Simulation summary

When undoped Ga2S3 (α, monoclinic, Cc) is measured, the optical gap is 3.44 eV. DSH predicts that substitutional Re on the Ga site (Re(Ga)) (site 2 of 2) in α′-Ga₂S₃ (Cc, no. 9) (1 in 12) has a theoretical widest gap near the Fermi level of 2.362 eV and a theoretical gap between filled and empty levels of 2.362 eV.
r2SCAN gives MgScPd4Ga2 (P4/mmm) a density of states within about 0.4 eV of the Fermi level of 0.441 states/eV per atom.
MACE-MPA-0 (machine-learned potential) predicts that tetragonal TaWN (P4/nmm, no. 129) has a shear modulus (Hill average) of 98.57 GPa, a Young's modulus (Hill average) of 268.0 GPa, an elastic constant C11 of 451.3 GPa, an elastic constant C12 of 301.1 GPa, an elastic constant C13 of 241.9 GPa and an elastic constant C33 of 403.9 GPa.
r2SCAN predicts that the (101) surface plane of tetragonal Ru₂Ir₃Zn (P4/mmm, no. 123) (13.1 Å film) has a mean distance to the nearest neighbour of 2.610 Å, a distance between the film's outermost nuclei of 12.03 Å and a shortest distance between two atoms of 2.544 Å.
r2SCAN+SOC predicts that substitutional W on the vanadium site (W(V)) (site 1 of 2) in orthorhombic CaV₃Sb₄ (Fmmm, no. 69) (1 in 12) (remark: doubtful: it includes the strain energy of another functional's geometry) has a substitution energy of 1.34 eV.
MACE-MPA-0 (machine-learned potential) predicts that monoclinic Ag₂Au₆Ga₂Sb (Cm, no. 8) has a formation energy of -0.07 eV/atom.
PET-OMat-S (machine-learned potential) predicts that the (100) surface plane of orthorhombic MgIrP (Pnma, no. 62) (9.5 Å film) has a surface energy of 1.16 J/m2.
HSE06 predicts that a neutral Au vacancy in HfNiAuAl (P-3m1) (32-atom cell, from the pure elements) (remark: doubtful: it includes the strain energy of another functional's geometry) has a formation energy of 1.88 eV.
HISS predicts that the (11-20) surface of Mg2SeTe (R-3m) (12.1 Å film) has a theoretical band gap of 1.93 eV.
TPSS gives the (100) surface plane of orthorhombic Pb₂CdS₃ (Immm, no. 71) (8.0 Å film) an ionization energy of 4.62 eV.
r2SCAN predicts that monoclinic K₂TiBr₄I₂ (C2/m, no. 12) has a hole mass (harmonic mean over directions) of 1.276 m_e.
HISS gives the (100) surface plane of tetragonal CaIn₂Ga₂ (I4/mmm, no. 139) (6.8 Å film) a theoretical band gap of 0.00 eV.
r2SCAN gives substitutional Si on the N site (Si(N)) (site 2 of 5) in monoclinic In₃Ga₂N₅ (Cm, no. 8) (1 in 15) a lattice constant a of 5.925 Å, a lattice constant b of 3.422 Å, a lattice constant c of 14.46 Å, a mean distance from the doped site to its 4 nearest neighbours of 2.452 Å and a change in volume per atom of 4.182 %.
HSE06 predicts that the (010) surface of PtNi2Cu3 (Cm) (5.2 Å film) (remark: doubtful: it includes the strain energy of another functional's geometry) has a surface energy of 1.13 J/m2.
r2SCAN gives a neutral Ti monovacancy (v(Ti)) (site 1 of 2) in orthorhombic ZrTi₂VN₄ (F222, no. 22) (32-atom cell) a density of states within about 0.4 eV of the Fermi level of 0.328 states/eV per atom, a net spin moment of the cell of 0.000 μB and a largest spin moment on one atom of 1.712 μB.
r2SCAN+SOC gives a neutral W monovacancy (V(W)) in trigonal NbWTe₄ (P3̄m1, no. 164) (48-atom cell) (remark: doubtful: the cells may differ in a second way, such as a distortion that only some of them made, so their differences needn't come from the stated change) a density of states within about 0.4 eV of the Fermi level of 0.569 states/eV per atom.
r2SCAN predicts that the (110) surface plane of orthorhombic YTaIr₂Sb₂ (Pmn2₁, no. 31) (12.0 Å film) has a mean distance to the nearest neighbour of 2.619 Å, a distance between the film's outermost nuclei of 11.29 Å and a shortest distance between two atoms of 2.489 Å.
r2SCAN gives substitutional Ge on the As site (Ge(As)) (next to 1 As, 2 Co and 1 Fe) in monoclinic FeCoAs₄ (P2/m, no. 10) (1 in 16) (remark: doubtful) a spin polarisation near the Fermi level of 12.87 %, a net spin moment of the cell of 3 μB and a largest spin moment on one atom of 0.897 μB.
r2SCAN+SOC gives the (101̄1) surface plane of monoclinic MgZr₂ (C2/m, no. 12) (8.2 Å film) a work function of 3.80 eV.
PBEsol predicts that the (100) surface of Cs2NbSeCl5 (I4mm) (14.6 Å film) has an ionization energy of 6.23 eV.
MACE-MPA-0 (machine-learned potential) gives the (0001) surface of In2Au2Sn (P-3m1) (12.8 Å film) a surface energy of 0.29 J/m2.
BEEF-vdW gives orthorhombic MoSe₃ (Cmcm, no. 63) a formation energy of -0.02 eV/atom.
HSE06 gives neutral interstitial As (Asᵢ) in tetragonal Ga₄AsSb₃ (P4̄m2, no. 115) (32-atom cell) a theoretical gap between filled and empty levels of 0.000 eV.
r2SCAN+SOC gives the (101̄0) surface plane of hexagonal IrAl₆Si₂ (P6̄2m, no. 189) (17.3 Å film) a surface energy of 0.84 J/m2.
MACE-MPA-0 (machine-learned potential) predicts that hexagonal Mg₄Zn₃ (P6₃/m, no. 176) has a shear modulus (Hill average) of 15.35 GPa, a Young's modulus (Hill average) of 41.04 GPa, an elastic constant C11 of 58.80 GPa, an elastic constant C12 of 33.52 GPa, an elastic constant C13 of 31.04 GPa and an elastic constant C33 of 68.12 GPa.
LDA (VWN) gives substitutional Y on the Ti site (Y(Ti)) in L12 TiRh₃ (25% Y) a density of states within about 0.4 eV of the Fermi level of 0.952 states/eV per atom.
r2SCAN+D3(BJ)+SOC gives a neutral Ca monovacancy (V(Ca)) in tetragonal BaCaTa₂O₆ (P4/mmm, no. 123) (40-atom cell, from the pure elements) (remark: doubtful) a formation energy of 0.86 eV.
HSE06 predicts that the (101̄0) surface plane of hexagonal Y₃PtGa₃Sn₂ (P6̄2m, no. 189) (12.5 Å film) has a theoretical band gap of 0.00 eV.
r2SCAN predicts that orthorhombic AgTaSeS₂ (Cmcm, no. 63) has a volume of 20.0 Å³/atom.
PBEsol predicts that triclinic Cd₅HgS₂Se₄ (P1, no. 1) has a mean electron effective mass of 0.04 m_e.
PBEsol predicts that a neutral La monovacancy (V(La)) in antiperovskite La₃InN (40-atom cell, from the pure elements) (remark: doubtful) has a formation energy of 2.39 eV.
HSE06 gives substitutional Ti on the Cr site (Ti(Cr)) (next to 8 Cr) in rhombohedral V₃Cr₄ (R3̄, no. 148) (1 in 16) (remark: doubtful: it relaxed to a cell whose proportions differ from the given one's by over 8%) a substitution energy of -0.72 eV.